Compound & Space group & System & Method & Remark & Result \\
\hline
hexagonal La2O3 & P-3m1 & Fe substitutional on La (Fe_La), charge +3, spin 2, about C1 symmetry, nucleus: Fe with 4 O at 1.70 to 1.73 Å, part of the defect and with the most spin & HSE06 & this charge is never the stable one; a lower, rearranged state exists & atomic spin population (Voronoi partitioning) 2.606 electrons; atomic s spin population ρs (PAW sphere) 0.011 electrons; p-orbital spin population in the atom's PAW sphere 0.023 electrons; d-orbital spin population in the atom's PAW sphere 2.526 electrons \\
zinc-blende Si0.5Ge0.5 & - & Cd substitutional on Si (Cd_Si), an ordered alloy, charge 0, spin 1, about C3v symmetry, nucleus: Si with 4 Ge at 2.40 Å, 5.96 Å from the atom with the most spin, mean of 6 alike & HSE06 & the ground state is unsure; probably depends on the cell's size; the isotropic part lacks core polarization & smallest-magnitude principal value of the ²⁹Si hyperfine tensor -1.27 MHz; ²⁹Si A-tensor principal component of second-largest magnitude -1.46 MHz; ²⁹Si HF tensor principal value Aii (largest in magnitude) -5.16 MHz \\
NiF2(110) & - & reaction Ni(Me2amd)* + F* + H(Me2amd)(g) → Ni(Me2amd)2* + HF(g) (Me2amd = N,N'-dimethylacetamidinate) at a top Ni atom (originally bonded to 5 F), 1.20 nm² cell & rev-vdW-DF2//r2SCAN+rVV10 & not checked against measurements; crowded by its periodic images; its electronic state is in doubt & reaction energy for uptake of the ligand 0.93 eV \\
(2×2) reconstruction of clean GaAs(111)B & - & reaction Zn(C2H5)2(g) → ZnC2H5* + C2H5* (dissociative adsorption) at two atoms of one trimer (bare As and bare As), A = 1.66 nm² per surface cell & rev-vdW-DF2//r2SCAN+rVV10 & r2SCAN+rVV10 missed its lab check on barriers & Ea from the adsorbed state 0.73 eV; ΔETS with reactants at infinite separation as reference 0.32 eV; Ea,rev 1.34 eV; max(Ej − Ei) over all states i and later states j of the reaction path 0.73 eV \\
V_O near the interface of amorphous SiO2 deposited on monolayer MoS2 & - & site in the amorphous SiO2 film, 5.5 Å off interface 2, CN = 2 (Si) & HISS & one site in one model; one charge is only metastable; not converged with the cell's size; the same calculation in HSE06 missed its lab check & Et − EV (+2/0, ML MoS2) -0.77 eV \\
Si(100)-(2×1), with one H on each dimer atom, after adding 5.1 HCl per nm² & - & one impact of a neutral 25 eV Ar atom, polar angle 0°, aim 0.1 Å from highest Si, trajectory clearing Cl at 1.1 Å above the top by 1.65 Å and Si at the top by 0.10 Å, T_slab = 0 K & r2SCAN molecular dynamics & not checked against measurements; one trajectory, not a mean & kinetic energy Ek of Ar after scattering from the surface 1.84 eV; energy ratio E1/E0 of the scattered Ar projectile 7.4 %; angle of reflection θr of Ar relative to the normal 23 degrees; scattering angle θ of reflected argon (from the direction of incidence) 157 degrees; kinetic energy of the SiCl2 ejected from the front 1.11 eV; exit angle of the SiCl2 ejected from the front (from the normal) 30 degrees \\
rutile SnO2 & P42/mnm & C substitutional on O (C_O), magnetic moment 0 μB in charge state +4 and 1 μB in charge state +3, metastable configuration in charge states +4 and +3 & r2SCAN & it has rearranged away from the named sites; one charge is never the lowest (negative U); the same atoms are lower as another defect; from an extrapolated curve; such barriers missed their lab check, and real ones can be far lower & Eb,n (classical, CC diagram, q = +4 before capture) 0.03 eV; Marcus barrier for conduction-band electron capture by the +4 charge state 0.03 eV; ΔEb for h⁺ capture (Marcus), initial charge state +3 0.02 eV \\
gas-phase reaction Pt(PF3)4 → Pt(PF3)3 + PF3 & - & - & a collision-limit estimate on PBE0-D3(BJ) & not checked against measurements & log10 of an upper bound on the high-pressure rate constant in s⁻¹ at 200 °C 7.0; log10 of an upper bound on the high-pressure rate constant in s⁻¹ at 300 °C 9.4; log10 of an upper bound on the high-pressure rate constant in s⁻¹ at 400 °C 11.0 \\
exchange reaction GeH(CH3)3(g) + Al(CH3)3(g) → Ge(CH3)4(g) + AlH(CH3)2(g) & - & - & ωB97M-V//ωB97X-D3(BJ) & - & quantum tunnelling correction factor at 100 °C from the Eckart model for the highest transition state 1; quantum tunnelling correction factor at 200 °C from the Eckart model for the highest transition state 1; quantum tunnelling correction factor at 300 °C from the Eckart model for the highest transition state 1; quantum tunnelling correction factor at 400 °C from the Eckart model for the highest transition state 1 \\
Al3Ru2 & I4/mmm & Os2Al3-type, (010)[100] shear, other stress components relaxed & PBEsol & past the first instability in r2SCAN & τ_true(γ = 24.5%) 24.6 GPa; τ_true(γ = 28%) 26.3 GPa; τ_true(γ = 29.8%) 26.8 GPa; τ_true(γ = 31.5%) 26.6 GPa; τ_true(γ = 35%) 19.0 GPa \\
amorphous phase of Nb2O5 & - & reaction Nb-O + HBr → Nb-Br + H-O of one molecule with one Nb-O bond, representative scissile bond of 1.94 Å, attacked Nb center 7-fold coordinated by O, departing O 2-fold by Nb with a bond angle of 166° & r2SCAN+rVV10 & this method missed its lab check on reaction energies; a learned potential made the glass; other bonds change too; the search is unsure in glasses with a metal; the attacked bond doesn't fully break & ΔrG at 25 °C and gas partial pressures of 1 bar each 0.75 eV; ΔrG at 400 °C and gas partial pressures of 1 bar each 1.37 eV; ΔrG at 900 °C and gas partial pressures of 1 bar each 2.18 eV \\
MgO & Fm-3m & Li–Na defect pair (Li_Mg–Na_Mg), most stable configuration of each charge state & HSE06 & the supercell may bias an open shell's anisotropy; not checked against measurements & thermodynamic transition level ε(0/-1) relative to the valence band maximum at a hydrostatic volumetric strain of -1.5% 0.594 eV; thermodynamic transition level ε(0/-1) relative to the valence band maximum at a hydrostatic volumetric strain of +1.5% 0.599 eV; (0/-1) transition level above the valence band maximum under -2% biaxial (001) in-plane strain, for the lowest-energy orientation 0.532 eV; (0/-1) transition level above the valence band maximum under +2% biaxial (001) in-plane strain, for the lowest-energy orientation 0.556 eV; ε(0/-1) − E_VBM for the lowest-energy orientation under [110] uniaxial stress at -1% strain 0.577 eV; ε(0/-1) − E_VBM for the lowest-energy orientation under [110] uniaxial stress at +1% strain 0.577 eV \\
I-doped β-Ga2O3 (C2/m, 5.56% of O sites substituted, 3.2×10²¹ cm⁻³) & - & q = 0 dopants in a periodic supercell, 3 Ga first neighbours incl. 1 tetrahedral Ga, undoped-host r2SCAN lattice parameters, scalar-relativistic & TASK on r2SCAN geometries & not checked against measurements; the mass is rough, as the band is strongly mixed & Fermi-surface band velocity as a fraction of the undoped band's, corrected for folding by the dopant superlattice 0.87 \\
single adatom of Mo at a step of type A (square microfacet) on Pt(111) & - & - & PBEsol & the same calculation in r2SCAN+rVV10 missed its lab check on metal adatoms; functionals disagree on its spin; one such structure, met by chance & ΔE_ads relative to the free atom, after incorporation into or rearrangement of the surface -7.411 eV \\
a shorted capacitor of polar (Pca21) Hf0.5Zr0.5O2 (001) between Cr(110) electrodes & - & 8 cation planes thick, ordered alloy, bcc Cr strained to fit the film, abrupt single-domain model, polarization counted from cubic fluorite & LDA on r2SCAN+rVV10 geometries & the same calculation in r2SCAN+rVV10 missed its lab check; the electrode is strained by up to 5.4%; includes any change in the interface's bonding & ΔφBn on switching P from pointing toward the electrode to pointing away from it -0.28 eV \\
alpha-GaN & - & P–vacancy defect pair (P_N–v_Ga), μ_tot(q = -1) = 0 μB, μ_tot(q = -2) = 1 μB & DD-r2SCAN & the same atoms are lower as another defect; a lower electronic state was found; other motions may carry the capture; such barriers missed their lab check, and real ones can be far lower & ΔEb for h⁺ capture (Marcus), initial charge state -2 0.48 eV \\